{"formula": "Ca3Ag3SbPAs", "sg": "No. 174", "case": "(0001) plane strained biaxially by -1%", "xc": "DFT (PBEsol)", "V/N [Å³ per atom]": 21.0}
{"formula": "HfTe2", "sg": "P-3m1", "xc": "DFT-LDA", "density of states within about 0.2 eV of the Fermi energy [states/eV per atom]": 0.304, "avg. Fermi velocity v_F [10⁵ m/s]": 5.532}